With HSE06 + SOC, we obtain for free holes in BaScSe2F in P4/mmm, no. 123 a thermoelectric power at 600 K and a carrier density of 1e+18 cm⁻³ of 512 uV/K, a thermoelectric power at 600 K and a carrier density of 1e+19 cm⁻³ of 317 uV/K, a thermoelectric power at 600 K and a carrier density of 1e+20 cm⁻³ of 150 uV/K and a thermoelectric power at 600 K and a carrier density of 1e+21 cm⁻³ of 83 uV/K.
With hybrid DFT (HSE06), we obtain for electrons in Tb2MgGe2 in P4/mbm a thermoelectric power at 600 K and a carrier density of 1e+18 cm⁻³ of 4 uV/K, a thermoelectric power at 600 K and a carrier density of 1e+19 cm⁻³ of 4 uV/K, a thermoelectric power at 600 K and a carrier density of 1e+20 cm⁻³ of 4 uV/K and a thermoelectric power at 600 K and a carrier density of 1e+21 cm⁻³ of 3 uV/K.